polar o-phase HfO2 with 1 extra Al, 3 extra H and 1 missing Hf (model 941622) | PBEsol | net change in energy since the start -1.01 eV
Si: the Si(001) surface with 1 F added and 3 Si removed, structure c247a9 | PBEsol | net change in energy since the start -0.60 eV
GaN: the GaN(10−10) surface with 2 N and 4 H added, structure 37fbbc | PBEsol | net change in energy since the start -6.49 eV
SiC: 4H-SiC with 1 C and 1 N added, and 2 Si removed, structure f039b9 | PBEsol | net change in energy since the start -3.60 eV
SiO2: α-quartz with 1 N and 1 O added, structure 6d161e | r2SCAN meta-GGA | net change in energy since the start -0.85 eV
Ge: germanium with 1 F and 1 Ge added, in charge state +1, structure 341dff | PBEsol | net change in energy since the start -1.29 eV
ZrO2: monoclinic ZrO2 with 1 C and 2 Si added, and 2 Zr removed, structure 7b5706 | PBEsol | net change in energy since the start -0.30 eV
InP: InP with 1 Mg, 1 P and 1 Zn added, and 2 In removed, in charge state −1, structure ef63aa | PBEsol | net change in energy since the start 0.45 eV